First-principles data

Task: estimate the HISS result for FeMnAs(10-10) surface (P-62m) (5.4 Å thick layer).
Answer: theoretical electronic band gap 0.0 eV